DFT results

Formula  Case  Functional  Remark  Energy released on trapping interstitial fluorine from 7.8 Å inside the silicon (positive if bound, Fermi energy at the silicon valence band top) [eV]  Fluorine binding energy relative to its interstitial position 7.8 Å into the silicon (Fermi energy at the centre of the Si band gap, positive if favourable) [eV]  Binding energy relative to interstitial F at a depth of 7.8 Å in the Si (positive if bound) with the Fermi level at the Si conduction band minimum [eV]
SiO2 on Si(110)  Si dangling bond (backed by three Si, a centre of the Pb family) with added F near the interface, 0.8 Å into the Si from interface 2  DFT-HSE06  one site in one model; the site was built around H, so may be tight; a lower structure may be missing; not checked against measurements  2.09  2.82  2.76